Q: What does GGA-PBE give for the (010) surface of WMoGe2Si2 (Amm2) (7.0 Å film)?
A: The surface energy is 1.89 J/m2.

Q: What does GGA-PBE give for the (010) surface of TiNbMo2 (Imm2) (4.4 Å film) (remark: doubtful: it includes the strain energy of another functional's geometry)?
A: The surface energy is 2.37 J/m2.

Q: What does vdW-DF2 give for the (0001) surface of Fe3Ni2 (R-3m) (8.1 Å film) (remark: doubtful: it includes the strain energy of another functional's geometry)?
A: The surface energy is 1.95 J/m2.

Task: estimate the LDA result for the β-Ge3N4 (0001) surface (4.6 Å film) (remark: doubtful: it includes the strain energy of another functional's geometry).
Answer: surface energy 2.51 J/m2

Task: estimate the GGA-PBE result for the Li2AgAl (110) surface (F-43m, no. 216) (11.0 Å film) (remark: doubtful: it includes the strain energy of another functional's geometry).
Answer: surface energy 0.92 J/m2

Experiment gives Ti (P63/mmc) a mean surface energy of 1.7 J/m².
Q: What does GGA-PBEsol give for the hcp Ti (0001) surface (13.9 Å film) (remark: doubtful: it includes the strain energy of another functional's geometry)?
A: The surface energy is 2.26 J/m2.

Q: What does PET-MAD-S 1.6 (machine-learned potential) give for the (001) surface of BaSnGe2 (Cmcm) (5.2 Å film)?
A: The surface energy is 0.29 J/m2.

Task: estimate the GGA-PBEsol result for the InSn (110) surface (P4/mmm, no. 123) (9.4 Å film) (remark: doubtful: it includes the strain energy of another functional's geometry).
Answer: surface energy 0.58 J/m2

Task: estimate the GGA-PBE result for the monoclinic Li2ZrO3 (010) surface (C2/c, no. 15) (9.1 Å film).
Answer: surface energy 2.18 J/m2

Q: What does GGA-PBEsol give for the InAlNSb (11-20) surface (P3m1, no. 156) (3.9 Å film)?
A: The surface energy is 0.24 J/m2.

Q: What does r²SCAN give for the Ru2CuAl6 (100) surface (C2/m, no. 12) (4.2 Å film)?
A: The surface energy is 1.64 J/m2.

Task: estimate the r²SCAN result for the (001) surface of RhSn (P213) (10.3 Å film).
Answer: surface energy 1.07 J/m2

Q: What does GGA-PBEsol give for the Al5PAs3Sb (010) surface (Imm2, no. 44) (4.1 Å film) (remark: doubtful: it includes the strain energy of another functional's geometry)?
A: The surface energy is 0.65 J/m2.

Task: estimate the WC result for the (001) surface of TaAg (P4/nmm) (18.1 Å film) (remark: doubtful: it includes the strain energy of another functional's geometry).
Answer: surface energy 4.07 J/m2

When CdO (Fm-3m) is measured, the mean surface energy is 0.5 J/m² (rough surface enthalpy from heat of dissolution of powder, heat of solution calorimetry).
Task: estimate the GGA-PBEsol result for the CdO (001) surface (Fm-3m, no. 225) (9.4 Å film).
Answer: surface energy 0.68 J/m2

Task: estimate the PET-MAD-S 1.6 (machine-learned potential) result for the ordered Ge0.5Si0.5O2 (100) surface (Pmn21, no. 31) (7.0 Å film).
Answer: surface energy 2.51 J/m2

Task: estimate the PET-OMAD-S (machine-learned potential) result for the ZrW2TiC4 (010) surface (C2/m, no. 12) (7.8 Å film).
Answer: surface energy 3.19 J/m2

Task: estimate the EAM (force field) result for the Ti2Pd3 (001) surface (Cmcm, no. 63) (4.6 Å film) (remark: doubtful: the cell's symmetry or starting geometry may have kept it from a lower structure).
Answer: surface energy 1.49 J/m2

Q: What does GGA-PBEsol give for the (001) surface of TaMo2 (Cmcm) (9.0 Å film)?
A: The surface energy is 3.06 J/m2.

In the lab, ZnSe (F-43m) shows a surface energy of 0.6 J/m² ((110) face, fracture energy, fracture experiments).
Q: What does CHGNet 0.3.0 (machine-learned potential) give for the wurtzite ZnSe (10-10) surface (14.0 Å film)?
A: The surface energy is 0.28 J/m2.

Q: What does GGA-PBEsol give for the TiCrN2 (110) surface (P4/mmm, no. 123) (8.3 Å film)?
A: The surface energy is 1.39 J/m2.

Q: What does AM05 give for the PtCuAl2 (001) surface (P21, no. 4) (14.5 Å film) (remark: doubtful: it includes the strain energy of another functional's geometry)?
A: The surface energy is 1.56 J/m2.

Q: What does GGA-PBEsol give for the FeCoPt2 (110) surface (Pmmm, no. 47) (4.3 Å film)?
A: The surface energy is 2.03 J/m2.

Q: What does GGA-PBEsol give for the (100) surface of PtNiGeSi (Pmn21) (7.1 Å film)?
A: The surface energy is 1.70 J/m2.

Task: estimate the SevenNet-0 (machine-learned potential) result for the (001) surface of PtS2 (Pnnm) (3.7 Å film).
Answer: surface energy 0.14 J/m2

Task: estimate the r²SCAN result for the CrTaO4 (110) surface (I41md, no. 109) (7.0 Å film).
Answer: surface energy 1.47 J/m2

Experiment gives Mo (bcc, Im-3m) a mean surface energy of 2.2 J/m².
Task: estimate the PW91 result for the (110) surface of Mo (Im-3m) (8.9 Å film) (remark: doubtful: it includes the strain energy of another functional's geometry).
Answer: surface energy 2.89 J/m2

Q: What does LDA give for the rock-salt InN (001) surface (Fm-3m, no. 225) (9.3 Å film) (remark: doubtful: it includes the strain energy of another functional's geometry)?
A: The surface energy is 1.07 J/m2.

Q: What does rSCAN give for the antifluorite Mg2Ge (111) surface (3.7 Å film)?
A: The surface energy is 0.67 J/m2.

Q: What does GGA-PBEsol give for the TiTaSiGe (100) surface (Pmmn, no. 59) (3.6 Å film) (remark: doubtful: it includes the strain energy of another functional's geometry)?
A: The surface energy is 1.98 J/m2.

Q: What does r²SCAN give for the rock-salt RbF (001) surface (14.4 Å film)?
A: The surface energy is 0.19 J/m2.

Task: estimate the LDA result for the C54 TiGe2 (100) surface (6.2 Å film).
Answer: surface energy 1.95 J/m2